Calculated properties

Formula; Symmetry; Theory; Total spin magnetic moment with spin-orbit coupling [μB per formula unit]
Fr3Rb2(O2)4; C2/m, No. 12; r²SCAN+rVV10; 2.99